Computed values

According to rev-vdW-DF2, Ge2SeS (Pm, No. 6) has a mixing energy relative to GeSe and GeS in the R3m structure of 6.671 meV atom⁻¹.